Calculated properties

Calculations on an ordered monolayer of the carboxylic acid C7HF5O2 (R-COOH → RCOO* + ½ H2, R = pentafluorophenyl) on bare Ir(111) surface (Γ = 2.62 molecules nm⁻², 1/cell) with optB88-vdW on rev-vdW-DF2 geometries (remark: not checked against measurements; noisy by about 0.05 eV) yield a Φ_bare of 5.77 eV.
Calculations on an ordered monolayer of the amine C12H27N (R-NH2 → RNH2*, R = dodecyl) on clean RuO2(110) surface (Γ = 5.1 molecules nm⁻², 2/cell) with optB88-vdW on rev-vdW-DF2 geometries (remark: not checked against measurements; r2SCAN+rVV10's magnetism here may be an artefact; noisy by about 0.05 eV) yield a Φ_bare of 5.75 eV.
With BEEF-vdW on rev-vdW-DF2 geometries, we obtain for an ordered monolayer of the amine C6H7N (R-NH2 → RNH2*, R = phenyl) on bare Cu(100) surface (Γ = 5.26 molecules nm⁻², 2/cell) (remark: not checked against measurements) a Φ_bare of 4.74 eV.
Calculations on an ordered monolayer of the carboxylic acid C12H24O2 (R-COOH → RCOO* + ½ H2, R = undecyl) on bare Al(111) surface (Γ = 4.15 molecules nm⁻², 2/cell) with rev-vdW-DF2 (remark: not checked against measurements) yield a Φ_bare of 4.23 eV.
Calculations on an ordered monolayer of the phosphonic acid C6H7O3P (R-PO(OH)2 → RPO3H* + ½ H2, R = phenyl) on theta-TaN(0001) terminated by Ta (Γ = 3.36 molecules nm⁻², 1/cell) with rev-vdW-DF2 (remark: not checked against measurements) yield a Φ_bare of 5.27 eV.
Calculations on an ordered monolayer of the carboxylic acid C5H10O2 (R-COOH → RCOO* + ½ H2, R = butyl) on bare Nb(110) surface (Γ = 4.34 molecules nm⁻², 1/cell) with optB88-vdW on rev-vdW-DF2 geometries (remark: not checked against measurements; noisy by about 0.05 eV) yield a Φ_bare of 4.71 eV.
With optB88-vdW on rev-vdW-DF2 geometries, we obtain for an ordered monolayer of the amine C12H27N (R-NH2 → RNH2*, R = dodecyl) on bare Ta(110) (5.21 molecules per nm², 2 per cell) (remark: not checked against measurements; noisy by about 0.05 eV) a Φ_bare of 4.99 eV.
Calculations on an ordered monolayer of the carboxylic acid C13H23F3O2 (R-COOH → RCOO* + ½ H2, R = 12,12,12-trifluorododecyl) on bare Co(0001) surface (Γ = 3.81 molecules nm⁻², 1/cell) with optB88-vdW on rev-vdW-DF2 geometries (remark: not checked against measurements; noisy by about 0.05 eV) yield a Φ_bare of 5.23 eV.